Crystal & Case & Method & Remark & Result \\
\hline
Al substituting for W at the coincidence interface of tetragonal WSi2(110) with Si-terminated 3C-SiC(111) & one solute atom per 0.71 nm², matched at 4:9 surface cells, rotated by 0.2°, SiC strained by -1.7% and -2.5% & RPBE & not checked against measurements; an idealized interface, with no sites tried inside the SiC & segregation energy from a substitutional site in bulk WSi2 (negative if bound) (most stable site) -1.73 eV \\
WSi2 (C11b), (114)[1-10] symmetric tilt GB, Al on W site & one solute atom per 0.82 nm² & DFT-r2SCAN & not checked against measurements & segregation energy from a substitutional site in bulk WSi2 (negative if bound) (most stable site) -1.78 eV \\
C replacing Si at the coincidence heterointerface of the tetragonal polymorph of WSi2, (110) face, and the Ta-terminated (0001) face of WC-prototype TaN & substituting on the most compressed Si site, one solute atom per 0.71 nm², matched at 4:9 surface cells, rotated by 0.2°, TaN strained by 3.1% and 2.3% & DFT-r2SCAN & not checked against measurements; an idealized interface, with no sites tried inside the TaN & segregation energy from a substitutional site in bulk WSi2 (negative if bound) -0.39 eV \\